Computed values

Q: What does PET-OMat-S (machine-learned potential) give for In2AgSc3 (P-3m1) (remark: without LO-TO splitting)?
A: The highest phonon wavenumber at q = 0 (without LO–TO splitting) is 207 cm^-1.